{"compound": "reaction Ir(C2H4)2(Cp)* → Ir(C2H4)(Cp)* + C2H4* on Ir(211)", "method": "RPBE//rev-vdW-DF2", "remark": "it probably has a faster way to split; the top lies below the separated reactants or products", "activation barrier from the adsorbed reactant [eV]": -0.17, "energy of the transition state relative to the gas-phase reactant [eV]": -1.07}
{"compound": "CCCC* dissociation into CCC* and C* on the Al-terminated Al3Ta(110) surface", "method": "rev-vdW-DF2", "remark": "this method missed its lab check", "activation barrier from the adsorbed reactant [eV]": 1.52}